When the reaction TiF4(g) + N2H4(g) → TiN(s) + 1/2 N2(g) + 4 HF(g) is calculated with r2SCAN+rVV10//rev-vdW-DF2 (remark: this method missed its lab check, putting depositions too far uphill), the electronic energy of reaction is 1.81 eV, the free energy change of the reaction at 200 °C, 1 bar of each gas is 0.12 eV, the free energy change of the reaction at 300 °C, 1 bar of each gas is -0.18 eV and the free energy change of the reaction at 400 °C, 1 bar of each gas is -0.49 eV.
When the reaction 13/5 Ti5Si3(s) + SiH3Cl(g) → 11/5 Ti5Si4(s) + 1/2 TiCl2(s) + 3/2 TiH2(s) is calculated with RPBE//rev-vdW-DF2 (remark: not checked against measurements), the electronic energy of reaction is -1.82 eV, the free energy change of the reaction at 200 °C, 1 bar of each gas is -0.67 eV, the free energy change of the reaction at 300 °C, 1 bar of each gas is -0.45 eV and the free energy change of the reaction at 400 °C, 1 bar of each gas is -0.22 eV.
When the reaction Ni(EtCp)2(g) + 14 O2(g) → Ni(s) + 14 CO2(g) + 9 H2(g) is calculated with optB88-vdW//rev-vdW-DF2 (remark: this method missed its lab check, putting depositions too far uphill), the electronic energy of reaction is -55.63 eV, the free energy change of the reaction at 200 °C, 1 bar of each gas is -60.96 eV, the free energy change of the reaction at 300 °C, 1 bar of each gas is -61.81 eV and the free energy change of the reaction at 400 °C, 1 bar of each gas is -62.69 eV.
We ran r2SCAN+rVV10//rev-vdW-DF2 on the reaction Pt(CH3)3Cp(g) + 23 H2O2(g) → Pt(s) + 8 CO2(g) + 30 H2O(g) (remark: this method missed its lab check, putting depositions too far uphill) and found that its electronic energy of reaction is -75.17 eV, its free energy change of the reaction at 200 °C, 1 bar of each gas is -84.37 eV, its free energy change of the reaction at 300 °C, 1 bar of each gas is -86.20 eV and its free energy change of the reaction at 400 °C, 1 bar of each gas is -87.98 eV.
When the reaction Cu(hfac)(cod)(g) + 8 O3(g) + 5/2 H2(g) → Cu(s) + cod(g) + 5 CO2(g) + 8 O2(g) + 6 HF(g) (cod: 1,5-cyclooctadiene, hfac: hexafluoroacetylacetonate) is calculated with r2SCAN+rVV10//rev-vdW-DF2 (remark: this method missed its lab check, putting depositions too far uphill), the electronic energy of reaction is -33.21 eV, the free energy change of the reaction at 200 °C, 1 bar of each gas is -39.09 eV, the free energy change of the reaction at 300 °C, 1 bar of each gas is -40.38 eV and the free energy change of the reaction at 400 °C, 1 bar of each gas is -41.64 eV.
When the reaction Co(acac)2(g) + 2 SiH3N(CH3)2(g) → CoSi2(s) + 6/5 CH2CCCCH2(g) + 2 CH3NCH2(g) + 4 CO(g) + 43/5 H2(g) (acac: acetylacetonate) is calculated with rev-vdW-DF2 (remark: this method missed its lab check, putting depositions too far uphill), the electronic energy of reaction is 11.78 eV, the free energy change of the reaction at 200 °C, 1 bar of each gas is 1.49 eV, the free energy change of the reaction at 300 °C, 1 bar of each gas is -0.27 eV and the free energy change of the reaction at 400 °C, 1 bar of each gas is -2.04 eV.
When the reaction NiCp(NO)(g) + 2 Al(CH3)3(g) + H2(g) → NiAl(s) + AlCp(g) + CO(g) + 1/2 N2(g) + 5 CH4(g) is calculated with optB88-vdW//rev-vdW-DF2 (remark: this method missed its lab check, putting depositions too far uphill), the electronic energy of reaction is -4.09 eV, the free energy change of the reaction at 200 °C, 1 bar of each gas is -5.67 eV, the free energy change of the reaction at 300 °C, 1 bar of each gas is -6.02 eV and the free energy change of the reaction at 400 °C, 1 bar of each gas is -6.35 eV.
When the reaction Ir(hfac)(CO)2(g) + 5/2 O3(g) → Ir(s) + CF3CHO(g) + 3/2 CF2O(g) + 1/2 CO2(g) + 3 CO(g) + 5/2 O2(g) (hfac: hexafluoroacetylacetonate) is calculated with r2SCAN+rVV10//rev-vdW-DF2 (remark: this method missed its lab check, putting depositions too far uphill), the electronic energy of reaction is -6.19 eV, the free energy change of the reaction at 200 °C, 1 bar of each gas is -10.30 eV, the free energy change of the reaction at 300 °C, 1 bar of each gas is -11.10 eV and the free energy change of the reaction at 400 °C, 1 bar of each gas is -11.89 eV.
We ran optB88-vdW//rev-vdW-DF2 on the reaction Zr(N(CH3)2)3Cp(g) + 2 [Al(N(CH3)2)3]2(g) → ZrAl3(s) + AlCp(g) + 15 CH3NCH2(g) + 15/2 H2(g) (remark: this method missed its lab check, putting depositions too far uphill) and found that its electronic energy of reaction is 27.08 eV, its free energy change of the reaction at 200 °C, 1 bar of each gas is 9.19 eV, its free energy change of the reaction at 300 °C, 1 bar of each gas is 6.05 eV and its free energy change of the reaction at 400 °C, 1 bar of each gas is 2.90 eV.
We ran optB88-vdW//rev-vdW-DF2 on the reaction Ru(dmpd)2(g) + 8 O3(g) → Ru(s) + 10 CO2(g) + 4 CO(g) + 11 H2(g) (dmpd: 2,4-dimethylpentadienyl) (remark: this method missed its lab check, putting depositions too far uphill) and found that its electronic energy of reaction is -52.85 eV, its free energy change of the reaction at 200 °C, 1 bar of each gas is -64.89 eV, its free energy change of the reaction at 300 °C, 1 bar of each gas is -67.00 eV and its free energy change of the reaction at 400 °C, 1 bar of each gas is -69.12 eV.
When the reaction 9 Cu(P(CH3)3)Cp(g) + 7 Al(CH3)3(g) → Cu9Al4(s) + 3 Al(CH3)2Cp(g) + 6 CpH(g) + 9 P(CH3)3(g) + 15/2 C2H4(g) + 9/2 H2(g) is calculated with rev-vdW-DF2 (remark: this method missed its lab check, putting depositions too far uphill), the electronic energy of reaction is 0.78 eV, the free energy change of the reaction at 200 °C, 1 bar of each gas is -7.50 eV, the free energy change of the reaction at 300 °C, 1 bar of each gas is -8.98 eV and the free energy change of the reaction at 400 °C, 1 bar of each gas is -10.42 eV.
We ran RPBE//rev-vdW-DF2 on the reaction 1/2 [ScI3]2(g) + 5/2 SiH4(g) → ScSi(s) + 3/2 SiI2(g) + 5 H2(g) (remark: this method missed its lab check, putting depositions too far uphill) and found that its electronic energy of reaction is 3.16 eV, its free energy change of the reaction at 200 °C, 1 bar of each gas is 0.94 eV, its free energy change of the reaction at 300 °C, 1 bar of each gas is 0.53 eV and its free energy change of the reaction at 400 °C, 1 bar of each gas is 0.10 eV.
We ran r2SCAN+rVV10//rev-vdW-DF2 on the reaction Zr(N(CH3)2)4(g) → Zr(s) + 4 CH3NCH2(g) + 2 H2(g) (remark: this method missed its lab check, putting depositions too far uphill) and found that its electronic energy of reaction is 7.20 eV, its free energy change of the reaction at 200 °C, 1 bar of each gas is 3.20 eV, its free energy change of the reaction at 300 °C, 1 bar of each gas is 2.50 eV and its free energy change of the reaction at 400 °C, 1 bar of each gas is 1.80 eV.
We ran RPBE//rev-vdW-DF2 on the reaction Mo2N(s) + NH3(g) → 2 MoN(s) + 3/2 H2(g) (remark: not checked against measurements) and found that its electronic energy of reaction is 0.36 eV, its free energy change of the reaction at 200 °C, 1 bar of each gas is 0.00 eV, its free energy change of the reaction at 300 °C, 1 bar of each gas is -0.01 eV and its free energy change of the reaction at 400 °C, 1 bar of each gas is -0.03 eV.
When the reaction Cu(P(CH3)3)Cp(g) + 2 [AlH(CH3)2]2(g) → CuAl(s) + Al(CH3)2Cp(g) + 2 Al(CH3)3(g) + P(CH3)3(g) + 2 H2(g) is calculated with r2SCAN+rVV10//rev-vdW-DF2 (remark: this method missed its lab check, putting depositions too far uphill), the electronic energy of reaction is 0.35 eV, the free energy change of the reaction at 200 °C, 1 bar of each gas is -1.77 eV, the free energy change of the reaction at 300 °C, 1 bar of each gas is -2.17 eV and the free energy change of the reaction at 400 °C, 1 bar of each gas is -2.58 eV.
We ran optB88-vdW//rev-vdW-DF2 on the reaction 1/2 [CoCl2]2(g) + Si2Cl6(g) → Co(s) + 2 SiCl4(g) (remark: this method missed its lab check, putting depositions too far uphill) and found that its electronic energy of reaction is -2.14 eV, its free energy change of the reaction at 200 °C, 1 bar of each gas is -2.20 eV, its free energy change of the reaction at 300 °C, 1 bar of each gas is -2.20 eV and its free energy change of the reaction at 400 °C, 1 bar of each gas is -2.21 eV.
When the reaction TaBr5(g) + 4/3 (CH3)2NNH2(g) → TaN(s) + CH3NCH2(g) + 2/3 HCN(g) + 5 HBr(g) is calculated with RPBE//rev-vdW-DF2 (remark: this method missed its lab check, putting depositions too far uphill), the electronic energy of reaction is 2.79 eV, the free energy change of the reaction at 200 °C, 1 bar of each gas is -0.78 eV, the free energy change of the reaction at 300 °C, 1 bar of each gas is -1.38 eV and the free energy change of the reaction at 400 °C, 1 bar of each gas is -1.97 eV.
We ran optB88-vdW//rev-vdW-DF2 on the reaction 3 Mo(N(CH3)2)4(g) + SiHCl3(g) → Mo3Si(s) + 12 CH3NCH2(g) + 5 H2(g) + 3 HCl(g) (remark: this method missed its lab check, putting depositions too far uphill) and found that its electronic energy of reaction is 11.39 eV, its free energy change of the reaction at 200 °C, 1 bar of each gas is -1.80 eV, its free energy change of the reaction at 300 °C, 1 bar of each gas is -4.12 eV and its free energy change of the reaction at 400 °C, 1 bar of each gas is -6.46 eV.
We ran optB88-vdW//rev-vdW-DF2 on the reaction ZrBr4(g) + 8 SiH3Cl(g) → ZrSi2(s) + 2 SiBr2(g) + 4 SiCl2(g) + 12 H2(g) (remark: this method missed its lab check, putting depositions too far uphill) and found that its electronic energy of reaction is 8.44 eV, its free energy change of the reaction at 200 °C, 1 bar of each gas is 2.60 eV, its free energy change of the reaction at 300 °C, 1 bar of each gas is 1.52 eV and its free energy change of the reaction at 400 °C, 1 bar of each gas is 0.43 eV.
We ran optB88-vdW//rev-vdW-DF2 on the reaction MoH2Cp2(g) + 2 SiH4(g) → MoSi2(s) + CpH(g) + 5/2 C2H2(g) + 9/2 H2(g) (remark: this method missed its lab check, putting depositions too far uphill) and found that its electronic energy of reaction is 3.89 eV, its free energy change of the reaction at 200 °C, 1 bar of each gas is 0.28 eV, its free energy change of the reaction at 300 °C, 1 bar of each gas is -0.40 eV and its free energy change of the reaction at 400 °C, 1 bar of each gas is -1.10 eV.
When the reaction Hf(CH3O)(MeCp)2(CH3)(g) + 2 SiH2I2(g) → HfSi(s) + 2 cyclo[C(CH2)CHCHCHCH](g) + SiI4(g) + HCHO(g) + 3 H2(g) + CH4(g) is calculated with RPBE//rev-vdW-DF2 (remark: this method missed its lab check, putting depositions too far uphill), the electronic energy of reaction is 4.12 eV, the free energy change of the reaction at 200 °C, 1 bar of each gas is 0.59 eV, the free energy change of the reaction at 300 °C, 1 bar of each gas is -0.04 eV and the free energy change of the reaction at 400 °C, 1 bar of each gas is -0.66 eV.
We ran optB88-vdW//rev-vdW-DF2 on the reaction Mo(N(CH3)2)4(g) + 16 H2O(g) → Mo(s) + 8 CO2(g) + 28 H2(g) + 2 N2(g) (remark: this method missed its lab check, putting depositions too far uphill) and found that its electronic energy of reaction is 9.24 eV, its free energy change of the reaction at 200 °C, 1 bar of each gas is -7.40 eV, its free energy change of the reaction at 300 °C, 1 bar of each gas is -9.77 eV and its free energy change of the reaction at 400 °C, 1 bar of each gas is -12.22 eV.
When the reaction WOF4(g) + 2 Al(CH3)3(g) → W(s) + 2 Al(CH3)F2(g) + CO(g) + 3 CH4(g) is calculated with rev-vdW-DF2 (remark: this method missed its lab check, putting depositions too far uphill), the electronic energy of reaction is -3.30 eV, the free energy change of the reaction at 200 °C, 1 bar of each gas is -4.97 eV, the free energy change of the reaction at 300 °C, 1 bar of each gas is -5.30 eV and the free energy change of the reaction at 400 °C, 1 bar of each gas is -5.63 eV.
We ran RPBE//rev-vdW-DF2 on the reaction Rh(MeCp)(chd)(g) + 12 H2O(g) → Rh(s) + C6H6(g) + 6 CO2(g) + 33/2 H2(g) (chd: 1,3-cyclohexadiene) (remark: this method missed its lab check, putting depositions too far uphill) and found that its electronic energy of reaction is 4.52 eV, its free energy change of the reaction at 200 °C, 1 bar of each gas is -3.88 eV, its free energy change of the reaction at 300 °C, 1 bar of each gas is -5.02 eV and its free energy change of the reaction at 400 °C, 1 bar of each gas is -6.21 eV.